DFT results

Crystal; Case; Method; Remark; Result
LiF(100); ligand transfer F* + SiBr4 → Br* + SiFBr3, which hands Br to a top Li atom (originally bonded to 5 F), 1.18 nm² cell; RPBE//r²SCAN+rVV10; not checked against measurements; "E_ads before reaction (negative = bound) 0.29 eV; reaction energy ΔE = E(separated products) − E(separated reactants) 0.02 eV; energy of reaction from the isolated reactants to the adsorbed products, without desorption 0.27 eV; product desorption energy -0.25 eV"
elementary step HCOOH* → COOH* + H* on Rh(111) precovered with 1.9 cyclopentadienyl groups per nm²; 1.57 nm² cell; r²SCAN+rVV10//rev-vdW-DF2; "the same calculation in rev-vdW-DF2 missed its lab check on clean surfaces' barriers; an adsorbed state may be short-lived; the slab's lower magnetic state isn't used"; activation barrier relative to the adsorbed reactant 0.34 eV
amorphous Ga-Zn oxide (Ga:Zn = 2:1); "Zn atom (bonded to 3 O; 3.79 Å from the defect) at interstitial H (charge -1; as H on metal; nearest metals Ga at 1.6 Å, Zn at 2.1 Å, Zn at 2.8 Å, Ga at 2.9 Å and Zn at 3.5 Å)"; LAK on r²SCAN geometries; "such values missed their lab check; a learned potential made the glass; usually not the lowest form at this charge; includes a lasting rearrangement of the glass"; ⁶⁷Zn quadrupolar coupling constant C_Q 60.0 MHz
reaction 2 Ni(tmeda)Cl2(g) + 13/3 Al(CH3)3(g) → Ni2Al3(s) + 4/3 AlCl3(g) + 2 tmeda(g) + 13/4 C2H4(g) + 13/2 CH4(g); tmeda: tetramethylethylenediamine; r²SCAN+rVV10//rev-vdW-DF2; this method missed its lab check, putting depositions too far uphill; "reaction energy without zero-point or thermal corrections -5.43 eV; free energy change of the reaction at 200 °C, 1 bar of each gas -8.88 eV; free energy change of the reaction at 300 °C, 1 bar of each gas -9.56 eV; free energy change of the reaction at 400 °C, 1 bar of each gas -10.22 eV"